Computed values

MnIr2Te6, (010)-oriented film, approximately 8 Å thick, indexed in the unit cell of the ordered structure by LDA → workfunction 4.84 eV
tetragonal NiCaCN (P4/nmm), (100) surface, thickness t = 10.3 Å by PBEsol → workfunction 3.02 eV
tetragonal Ga2Co3 (P4/mmm), (110) surface, thickness t = 5.9 Å by HSE06 (remark: doubtful: the cells may be in different spin or electronic states, so their differences needn't come from the stated change) → workfunction 4.34 eV
Ga2Ba3, (110)-oriented film, thickness ~12 Å, Sr replacing the outermost Ba atoms by HSE06 → workfunction 2.44 eV
Y6Ru5Ag, (001) film, about 7 Å thick ({110} on the underlying cubic axes), with Rh for the outermost Ru by HSE06 → workfunction 3.46 eV
tetragonal In6Y (P4/nbm), (101) surface, thickness t = 7.7 Å by PBEsol → workfunction 4.21 eV
Nb2NiAl3 (P63/mmc), (10-10) surface, 8.9 Å film by HSE06 → workfunction 4.09 eV
Ti2NbPd8 (C2/m), (001) surface, 18.0 Å film by HSE06 → workfunction 4.04 eV